[DFT-r2SCAN] cubic NiSi₂ (nickel disilicide) [Fm3̄m], Be at the Ni position (Be_Ni): Bader charge of Be = 1.53 e, magnetic moment of Be = 0 μB, relaxation volume = 1.4 Å³, shortest Be-Si distance = 2.33 Å
[DFT-r2SCAN] ZrN [Fm-3m], Be on Zr's site: Bader charge of Be = 1.72 e, magnetic moment of Be = 0 μB, relaxation volume = -3.9 Å³, shortest Be-N distance = 1.77 Å